DFT results

Al2PAs (R3m, no. 160) (+3% strain applied along the [0001] axis) was studied in PBE, where its a equals 3.950 Å, its lattice constant c equals 20.04 Å, its ρ equals 2.942 g/cm3, its average nearest-neighbour interatomic distance equals 2.431 Å, its shortest Al nearest-neighbour distance equals 2.419 Å and its d_max from Al to its first coordination shell equals 2.523 Å.

Within PBEsol, Ni2Co3Si10 (Immm, no. 71) (biaxially strained by -1.5% in the (001) plane) is found to have an a of 3.707 Å, a cell parameter along the b axis of 5.253 Å, a lattice constant c of 19.06 Å, a ρ of 5.146 g/cm3, an average nearest-neighbour interatomic distance of 2.280 Å and a shortest Co nearest-neighbour distance of 2.270 Å.

Within PBE, ZnMgO2 (R3m, no. 160) is found to have an a of 3.270 Å, a lattice constant c of 15.91 Å, a ρ of 4.114 g/cm3 and an average nearest-neighbour interatomic distance of 1.991 Å.

AlGa2Sb3 (Imm2, no. 44) was studied in PBEsol, where its a equals 4.343 Å, its cell parameter along the b axis equals 13.01 Å, its lattice constant c equals 6.124 Å, its ρ equals 5.102 g/cm3 and its average nearest-neighbour interatomic distance equals 2.650 Å.

Co2PdZrSi4 (Pm, no. 6) (at 8 GPa) was studied in PBEsol, where its a equals 4.245 Å, its cell parameter along the b axis equals 4.041 Å, its lattice constant c equals 6.040 Å, its ρ equals 6.861 g/cm3, its average nearest-neighbour interatomic distance equals 2.308 Å and its average of the 6 shortest interatomic distances from the Pd site equals 2.521 Å.

Within PBEsol, SnMg2SiO6 (R3, no. 146) (-3% strain applied along the [0001] axis) is found to have an a of 5.069 Å, a lattice constant c of 13.21 Å, a ρ of 4.937 g/cm3, an average nearest-neighbour interatomic distance of 1.875 Å, a shortest Sn nearest-neighbour distance of 2.019 Å and a d_max from Sn to its first coordination shell of 2.133 Å.

In experiments on C (diamond (bort), Fd-3m) at ambient pressure, the density is 3.5 g/cm³. In experiments on C (diamond, Fd-3m) at ambient pressure, a = 3.56 Å. carbon (C) (Fd-3m, no. 227) (at 4 GPa) was studied in PBEsol, where its a equals 3.548 Å, its ρ equals 3.572 g/cm3, its average nearest-neighbour interatomic distance equals 1.536 Å, its shortest C nearest-neighbour distance equals 1.536 Å, its d_max from C to its first coordination shell equals 1.536 Å and its volume change equals -0.873 %.

Co7PtGe7Si (Cm, no. 8) was studied in PBEsol, where its a equals 12.06 Å, its cell parameter along the b axis equals 6.444 Å, its lattice constant c equals 5.337 Å, its ρ equals 9.158 g/cm3, its average nearest-neighbour interatomic distance equals 2.316 Å and its conventional unit-cell parameter β equals 90.41 degrees.